[SevenNet-l3i5 (machine-learned potential)] ordered InP0.5Sb0.5 (space group #160): elastic modulus C44 = 17.11 GPa
[Stillinger-Weber (force field)] ordered CdSe0.5Te0.5 (space group #160): elastic modulus C44 = 22.51 GPa, Voigt-Reuss-Hill Poisson ratio ν_VRH = 0.281, polycrystalline P-wave velocity = 3.701 km/s, transverse elastic wave velocity in the polycrystal = 2.042 km/s, elastic Debye temperature θD = 216.3 K
[PET-OMat-S (machine-learned potential)] Sn4CuAu3 (space group #164): elastic modulus C44 = 25.06 GPa, Voigt-Reuss-Hill Poisson ratio ν_VRH = 0.354, polycrystalline P-wave velocity = 3.146 km/s, transverse elastic wave velocity in the polycrystal = 1.493 km/s, elastic Debye temperature θD = 176.5 K
[Stillinger-Weber (force field)] ZnCd2S3 (space group #156): elastic modulus C44 = 34.88 GPa, Voigt-Reuss-Hill Poisson ratio ν_VRH = 0.269, polycrystalline P-wave velocity = 5.226 km/s, transverse elastic wave velocity in the polycrystal = 2.936 km/s, elastic Debye temperature θD = 342.1 K
[PET-OMat-S (machine-learned potential)] MoV4NbC6 (space group #187): elastic modulus C44 = 109.0 GPa
[PET-OMat-S (machine-learned potential)] ScInN2 (space group P3m1), at 5 GPa: elastic modulus C44 = 48.06 GPa, Voigt-Reuss-Hill Poisson ratio ν_VRH = 0.360, polycrystalline P-wave velocity = 6.267 km/s, transverse elastic wave velocity in the polycrystal = 2.932 km/s, elastic Debye temperature θD = 400.8 K
[MACE-MPA-0+D3(BJ) (machine-learned potential)] LaGaB2O6 (space group R3): elastic modulus C44 = 14.65 GPa, Voigt-Reuss-Hill Poisson ratio ν_VRH = 0.364, polycrystalline P-wave velocity = 5.579 km/s, transverse elastic wave velocity in the polycrystal = 2.576 km/s, elastic Debye temperature θD = 379.7 K
[SevenNet-0 (machine-learned potential)] AlYN2 (space group #156): elastic modulus C44 = 22.78 GPa, Voigt-Reuss-Hill Poisson ratio ν_VRH = 0.380, polycrystalline P-wave velocity = 6.262 km/s, transverse elastic wave velocity in the polycrystal = 2.760 km/s, elastic Debye temperature θD = 377.8 K
[PET-OMat-S (machine-learned potential)] CaNi2GaSi (space group I4mm): elastic modulus C44 = 42.56 GPa
[PET-OMat-S (machine-learned potential)] Mn2PCl (space group #156) (remark: not the ground state): elastic modulus C44 = 20.67 GPa, Voigt-Reuss-Hill Poisson ratio ν_VRH = 0.239, polycrystalline P-wave velocity = 4.853 km/s, transverse elastic wave velocity in the polycrystal = 2.842 km/s, elastic Debye temperature θD = 375.9 K
[AM05] Cd2AsCl (space group P3m1): elastic modulus C44 = 5.93 GPa
[PBEsol] half-Heusler MgAuSn (space group F-43m): elastic modulus C44 = 34.96 GPa, Voigt-Reuss-Hill Poisson ratio ν_VRH = 0.327, polycrystalline P-wave velocity = 3.733 km/s, transverse elastic wave velocity in the polycrystal = 1.893 km/s, elastic Debye temperature θD = 225.4 K